Crystal, Space group, Case, Method, Remark, Result
LaInS3, Pnma, "F on S's site, site 4c at 0.35 0.25 0.51", HSE06, -, (0/+1) defect level above the top of the valence band 1.78 eV; (0/+1) defect level below the bottom of the conduction band 0.01 eV
Sr3Al3Ge2SbO14, P321, Sr vacancy, HSE06, further charges may be stable, (−2/0) defect level above the top of the valence band 1.44 eV; (−2/0) defect level below the bottom of the conduction band 4.03 eV
CdSn0.75Ge0.25As2, "I-42d, no. 122", randomly substituted solid solution, r2SCAN+rVV10, -, average Sn–As nearest-neighbor distance 2.61 Å; average Ge–As nearest-neighbor distance 2.45 Å
zircon-type hafnium silicate, -, H_i-N_O, PBE0, N_O–H_i(-2) is lower with its parts further apart, (−2/0) defect level above the top of the valence band 6.43 eV
Ni2GeO4, Fd-3m, "(100) surface, ending in half a plane of Ni2O4 over Ge, from the bulk band edges", r2SCAN+U, -, electron affinity 4.69 eV
La2Pd2O5, P42/m, interstitial O, r2SCAN with HSE06 band edges, further charges may be stable, number of unpaired electrons per defect of charge 0 0.00; number of unpaired electrons per defect of charge -1 1; number of unpaired electrons per defect of charge -2 0.00
arsenic triselenide, "P-1, no. 2", "Sn_As center, site multiplicity 2, Wyckoff letter i, coordinates 0.06, 0.13, 0.16", r2SCAN+rVV10 with HSE06 band edges, -, number of unpaired electrons per defect of charge 0 1; number of unpaired electrons per defect of charge -1 0.00
SnB2S4, P21/c, "(010) surface, ending in S over B", r2SCAN, -, vertical relaxation of surface sulfur (negative towards the centre of the slab) -0.18 Å
AgCd2GaS4, Pmn21, Cd on Ga's site, r2SCAN with HSE06 band edges, -, (−1/0) defect level above the top of the valence band 0.68 eV; (−1/0) defect level below the bottom of the conduction band 1.54 eV
Al3FeLa3Ge2, "P-62m, no. 189", "(0001) facet, Al3Ge2 termination above La3Fe", r2SCAN, -, work function Φ 4.69 eV
ZrHg3S2Cl6, "P21/c, no. 14", "(001) facet, Hg termination above SCl, from the bulk band edges", r2SCAN+rVV10, -, IP 7.22 eV
B-type dysprosium oxide, -, "V_O center, site multiplicity 4, Wyckoff letter i, coordinates 0.03, 0, 0.66", HSE06, 4f levels left out, (+1/+2) defect level above the top of the valence band 3.75 eV; (+1/+2) defect level below the bottom of the conduction band 1.81 eV; (0/+1) defect level above the top of the valence band 4.29 eV; (0/+1) defect level below the bottom of the conduction band 1.27 eV; (−1/0) defect level above the top of the valence band 5.16 eV; (−1/0) defect level below the bottom of the conduction band 0.40 eV